Calculated properties

rhombohedral CaNi$_4$O$_8$ in R$\bar{3}$m, rhombohedral, Sn$_\text{Ni}$ center (site 1 of 2), 1/8 substitution
functional: vdW-DF-cx
density of states within about 0.4 eV of the Fermi energy: 0.517 states/eV per atom
spin polarization near the Fermi level: 38.35 %
total magnetization of the cell: 3.779 Bohr magnetons
highest spin moment of any atom: 1.298 Bohr magnetons

hexagonal Ti$_2$Ir$_3$Rh$_3$ in P$\bar{6}$m2, hexagonal, Mn$_\text{Ti}$ center (site 2 of 2), 1/6 substitution
functional: HISS
density of states within about 0.4 eV of the Fermi energy: 0.501 states/eV per atom
spin polarization near the Fermi level: -0.74 %
total magnetization of the cell: 4.161 Bohr magnetons
highest spin moment of any atom: 4.311 Bohr magnetons

tetragonal Ca$_2$Ga$_7$Ge in P$\bar{4}$m2, tetragonal
functional: DFT (PBEsol)
density of states within about 0.4 eV of the Fermi energy: 0.284 states/eV per atom

orthorhombic MnAl in Pmma, orthorhombic
functional: vdW-DF-cx
density of states within about 0.4 eV of the Fermi energy: 0.671 states/eV per atom
spin polarization near the Fermi level: -31.78 %
highest spin moment of any atom: 2.187 Bohr magnetons
measured: MnAl (τ, P4/mmm): ordered moment 1.94 μB (for Mn)